Within r²SCAN, MgRuP (No. 129) is found to have a wavelength of the reflectance dip of 420 nm and a reflectance at the local minimum of the reflection spectrum of 37 %.
Within r2SCAN+rVV10 shifted to the HSE06 gap, TlAgTeBr6 (No. 149) is found to have a calculated blueshift of the absorption onset from the bandgap of 0.26 eV, a direct absorption onset at α = 10 μm⁻¹ of 2.97 eV, a direct absorption coefficient at 589 nm of 0.00 per μm and a theoretical maximum power conversion efficiency of a 0.5 μm thick solar cell from direct absorption of 9.6 %.
Within r²SCAN, Ba2Pd5Sb (I4mm) is found to have a shortest Pd–Sb distance of 2.59 Å and a shortest Ba–Pd distance of 3.20 Å.
C16H14Cl3N3O (No. 2) was studied in r2SCAN+rVV10, where its mean net atomic charge of C from Bader analysis equals 0.14 e, its mean net atomic charge of H from Bader analysis equals 0.23 e, its mean net atomic charge of O from Bader analysis equals -1.26 e, its mean net atomic charge of N from Bader analysis equals -1.01 e and its mean net atomic charge of Cl from Bader analysis equals -0.42 e.